Simulation summary

| Formula | Case | Method | Remark | Coverage-induced change in adsorption energy from the clean surface (positive if weaker) [eV] |
|---|---|---|---|---|
| NH$_{2}$NH adsorbed on (110)-oriented molybdenum after prior adsorption of 1.7 C₅H₅ groups per nm² | 1.75 nm² cell | r2SCAN+rVV10//rev-vdW-DF2 | the same calculation in rev-vdW-DF2 missed its lab check on clean surfaces; the clean surface's cell may differ in width | 0.24 |
| atomic O adsorbed on Ru(0001) precovered with 2.5 acac per nm² | 1.59 nm² cell, acac: acetylacetonate | rev-vdW-DF2 | this method missed its lab check on clean surfaces; the clean surface's cell may differ in width | 0.07 |